| formula | system | theory | remark | standard Gibbs energy change at 25 °C [kJ/mol] |
|---|---|---|---|---|
| aqueous conversion of [NbO(C2H3O2)(OH)2(H2O)2] (octahedral, singlet, ligand bound by 1 carboxyl O) to [NbO(C2H3O2)(OH)2(H2O)] (octahedral, singlet, ligand bound by 2 carboxyl O) | balanced by liquid water; ligand, in any protonation state: acetate | ωB97M-V/SMD//B3LYP-D4 with 12 explicit outer waters and a learned potential's vibrations | not checked against measurements; unsure by about 10 kJ/mol | 15.0 |